First-principles data

Crystal; Symmetry; Case; Method; Remark; Result
adsorbed HCO on Ru(0001) with preadsorbed Cl at 5.9 atoms/nm²; -; 1.02 nm² cell; rev-vdW-DF2; this method missed its lab check on clean surfaces; ΔE_form with CH4, H2O and H2 gases as the energy reference 1.35 eV
amorphous mixed oxide of indium, gallium and zinc in the atomic proportions 1:3:2; -; "O atom (bonded to 2 Ga and 2 Zn; 3.53 Å from the defect) at interstitial H (charge -1; as a hydroxyl; nearest metals Ga at 2.4 Å, Zn at 2.5 Å, In at 2.6 Å, Zn at 2.8 Å and Zn at 2.8 Å)"; r2SCAN; "such values missed their lab check; a learned potential made the glass; metals trap two of the electrons, and in HSE06 such forms are almost never as stable as charge +1"; "nuclear quadrupole coupling constant C_Q of ¹⁷O 2.81 MHz; EFG asymmetry parameter η 0.03"
a-AlOF; -; ligand transfer F* + SiCl(CH3)3 → Cl* + SiF(CH3)3, which hands Cl to a top Al atom (originally bonded to 4 F and 2 O), 1.39 nm² cell; transition-state theory on ωB97M-V//r²SCAN+rVV10; "r2SCAN+rVV10 missed its lab check on barriers; one site of one small amorphous model; the starting site has a lower form"; "common logarithm of the elementary-step rate constant in s⁻¹ at 150 °C, referenced to the adsorbed state 0.4; common logarithm of the elementary-step rate constant in s⁻¹ at 250 °C, referenced to the adsorbed state 2.8; common logarithm of the elementary-step rate constant in s⁻¹ at 350 °C, referenced to the adsorbed state 4.3"
pristine GaAs (110) facet; -; "surface As atom (bonded to 2 Ga and As; 1.0 Å above the adsorbate-free surface's top heavy atom) beside reacted N2O (split into N2 (with no bond to the surface) and O (on Ga)), coverage 0.74 per nm²"; r²SCAN+rVV10; other products may be lower; "r(As-Ga) 2.58 Å; As-As bond distance 2.64 Å"
AlH(CH3)Cl* → Al(CH3)Cl* + H* on θ-CuAl2(101) (Al/Cu-terminated); -; -; optB88-vdW//rev-vdW-DF2; the same calculation in rev-vdW-DF2 missed its lab check; "activation energy from the adsorbed reactant 0.19 eV; energy of the activated complex relative to the reactant in the gas phase -1.26 eV"
lone In ad-atom on W(211); -; -; transition-state theory on PBEsol; the same calculation in r2SCAN+rVV10 missed its lab check on barriers; "site-to-site jump frequency per path along the easiest direction at 25 °C 5.7e+07 s⁻¹; site-to-site jump frequency per path along the easiest direction at 100 °C 4.5e+08 s⁻¹; site-to-site jump frequency per path along the easiest direction at 250 °C 4.8e+09 s⁻¹; site-to-site jump frequency per path along the easiest direction at 400 °C 1.8e+10 s⁻¹"
ZrO2, polar orthorhombic phase (Pca21); -; (011) film at 0% biaxial strain, uniform polarization reversal with the polar and spacer layers swapping roles; LDA; "the same calculation in r2SCAN+rVV10 missed its lab check; real films switch at far lower fields"; "ideal coercive field from the steepest point of the switching energy profile, forward 10.7 MV/cm; intrinsic switching field from the maximum slope of the energy path, backward 10.7 MV/cm"
IrSi; Pnma; Zr migration by the vacancy mechanism, on Ir's site, paired with a vacancy of Ir, axes b < a < c; optB86b-vdW on r²SCAN geometries; "not checked against measurements; may not be converged with the cell's size"; impurity–vacancy binding energy (positive if attractive) 0.37 eV
amorphous indium gallium oxide with an atomic In:Ga ratio of 1:2; -; "O atom (bonded to 2 Ga; to 3 Ga without the defect; 2.69 Å from the defect) at an O vacancy holding two H (charge 0; as two H on metals; the missing O was bonded to 3 Ga; nearest metals Ga at 1.9 Å, Ga at 2.3 Å, Ga at 2.7 Å, Ga at 3.0 Å and Ga at 3.3 Å)"; HSE06 on r²SCAN geometries; "such values missed their lab check; a learned potential made the glass; includes a lasting rearrangement of the glass; the sign means little, as η is near 1"; nuclear quadrupole coupling constant C_Q of ¹⁷O 4.31 MHz
Mg/V co-doped rocksalt AlN with 25% Mg and 12.5% V on the cation sites; -; stress-free, one quasi-random Al30Mg12V6N48 cell; HSE06 on r²SCAN+rVV10 geometries; this method missed its lab check; calculated band gap (counting any defect levels) 1.65 eV
gaseous MnCp(C2H4)(CO)2⁺; -; doublet, cation of: dicarbonyl(cyclopentadienyl)(ethylene)manganese; PBE0-D3(BJ)//ωB97X-D3(BJ); -; relative electronic energy of the sextet state with respect to the doublet 0.80 eV
aqueous-phase [Zr(C3H6NO3)(OH)3(H2O)]; -; "distorted octahedral, singlet, ligand bound by 1 amine N and 1 carboxyl O, protonated at alcohol O; ligand, in any protonation state: L-serinate"; B3LYP-D4/C-PCM with no outer waters; -; "Zr–O(carboxyl) bond length 2.162 Å; Zr–N(amine) bond length 2.413 Å; minimum Zr–OH bond distance 1.998 Å; longest Zr–OH bond length 2.012 Å; Zr–OH₂ distance 2.334 Å"